Simulation summary

trigonal AlGa5Sb4As2 in P3m1 / DFT-r2SCAN / theoretical energy band gap 0.00 eV
monoclinic GaAlW2S8 in Cm, +4.5% shear strain between [010] and [100] / DFT-r2SCAN (remark: doubtful: the gap is so narrow that the bands may be crossed or inverted) / theoretical energy band gap 0.12 eV
Ba2HfZrSi2O10 in P-1 / OFR2 (remark: doubtful: the cell and its end members may not have kept one structure) / E_mix (ref. BaHfSiO5 and BaZrSiO5, both C2/c) -10.14 meV/atom
trigonal LaCsSe2O8 in P-3m1, on the lattice of CsLaS2O8 / DFT-r2SCAN / min. optical phonon freq. at Γ (imag. as negative) -103.3 1/cm / direction-averaged optical dielectric constant 2.590 / polarization-averaged long-wavelength refractive index 1.609 / birefringence n∥ − n⊥ relative to the optic axis 0.007